a Si dangling bond bonded to two C atoms and one N atom near the interface between nitrided SiO2 and 4H-SiC(11-20) (0.6 Å into the 4H-SiC from interface 2, total charge +1, reaction: Si-H + H in a bond of the channel → bare Si + H2) was studied in r2SCAN + harmonic transition-state theory (remark: one path at one site in one model; the bonds that change differ from those named; only H's modes are counted; no tunnelling; the same calculation in HSE06 missed its lab check), where its forward kinetic isotope effect, k_H/k_D, at 125 °C equals 2.8, its forward kinetic isotope effect, k_H/k_D, at 400 °C equals 2.0, its k_r,H/k_r,D at 125 °C equals 1.8 and its k_r,H/k_r,D at 400 °C equals 1.8.